DFT results

rev-vdW-DF2 run on Q³ α-cristobalite SiO2(101) surface (4.9 SiOH nm⁻²), band of the O-H stretch of OH bonded to Hf (the highest in wavenumber of 3 such; one mode per cell) at the reacting site after the step O-Hf(C5H5)(OH)2* + H2O → O-Hf(OH)3* + CpH (earlier: HfCp(NMe2)3 binds at O-H and loses NMe2 as HNMe2, then H2O replaces the grafted group's NMe2 with OH, releasing HNMe2 (twice)), A_cell = 1.6 nm² (remark: the product may have lower forms) finished: average bond length for the stretching mode = 0.963 Å
GGA-PBEsol run on bare Ru(0001) surface, band of the C-C stretch of CH bonded to two C and Ru (the 3rd highest in wavenumber of 4 such; one mode per cell) at the reacting site after the step RuCp2 → C10H9Ru* + H* (RuCp2 dissociates at a C-H bond of a ring), A_cell = 1.0 nm² (remark: the product may have lower forms) finished: average bond length for the stretching mode = 1.433 Å
rev-vdW-DF2 run on bare Ir(111) surface, band of the symmetric C-H stretch of CH2 bonded to C and Ir (mixed with the antisymmetric C-H stretch of CH3 bonded to C; one mode per cell) at the reacting site before the step Et* + H* → C2H6 (earlier: C2H6 dissociates at a bond to H), A_cell = 1.0 nm² finished: average bond length for the stretching mode = 1.102 Å
rev-vdW-DF2 run on Ge(100)-(2×1), with one H on each dimer atom, band of the antisymmetric C-H stretch of CH3 bonded to C (2 modes per cell) at the reacting site after the step Ge-H* + Hf(NEtMe)4 → Ge-NEtMe* + HfH(NEtMe)3, 1.3 nm² cell (remark: the product may have lower forms) finished: average bond length for the stretching mode = 1.102 Å
r2SCAN+rVV10 run on amorphous InGaZnO4 with 6.9 OH per nm², band of the O-H stretch of hydrogen-bonded OH bonded to two Zn (one mode per cell) at the reacting site after the step O-SiH3* + H2O → O-SiH2(OH)* + H2 (earlier: SiH3(NiPr2) binds at O-H and loses NiPr2 as HNiPr2), 1.2 nm² cell (remark: one small patch, and a learned potential made the glass; the product may have lower forms) finished: average bond length for the stretching mode = 0.970 Å, interatomic force constant along the bond axis, from the Cartesian Hessian = 45.9 eV/Å², H···O H-bond distance = 2.05 Å
GGA-PBEsol run on Si(110) slab with H atoms on the remaining surface sites, band of the symmetric Ge-H stretch of GeH3 bonded to Ge (one mode per cell) at the reacting site after the step Ge2H6(g) → Ge2H5* + H* (at two bonded surface atoms (bare Si and bare Si)), A_cell = 1.3 nm² (remark: the product may have lower forms) finished: average bond length for the stretching mode = 1.536 Å
rev-vdW-DF2 run on β-Si3N4(0001) functionalized with NH2 at 6.0/nm² and NH at 6.0/nm², band of the antisymmetric N-H stretch of weakly hydrogen-bonded NH2 bonded to Si (5 modes per cell) at the reacting site after the step N-H* + MoF6 → N-MoF5* + HF, A_cell = 1.5 nm² (remark: other bonds also changed, which the equation doesn't show; the product may have lower forms) finished: average bond length for the stretching mode = 1.020 Å
rev-vdW-DF2 run on bare Mo(110) surface, band of the symmetric Mo-C stretch of CH2 bonded to C and three Mo (mixed with the skeletal bend at CH2 bonded to C and three Mo; skeletal bend at Mo bonded to C and 10 Mo; one mode per cell) at the reacting site before the step Et* + H* → C2H6 (earlier: C2H6 dissociates at a bond to H), A_cell = 1.1 nm² finished: average bond length for the stretching mode = 2.291 Å
rev-vdW-DF2 run on hydroxylated α-Al2O3(0001), with 15.3 bridging OH per nm², band of the symmetric Al-C stretch of CH3 bonded to Al (3 modes per cell) at the reacting site after the step O-SiMe3* + Al2Me6 → O-Al2Me5* + SiMe4 (earlier: SiMe3(NMe2) binds at O-H and loses NMe2 as HNMe2), 1.4 nm² cell (remark: the product may have lower forms) finished: average bond length for the stretching mode = 1.993 Å
rev-vdW-DF2 run on hydroxylated monoclinic HfO2(001), with 7.6 bridging OH per nm², band of the O-H stretch of OH bonded to three Hf (one mode per cell) at the reacting site before the step O-H* + O-HfCl3* → (O)2HfCl2* + HCl (earlier: HfCl4 binds at O-H and loses Cl as HCl; one surface proton had also moved), 1.1 nm² cell finished: average bond length for the stretching mode = 0.978 Å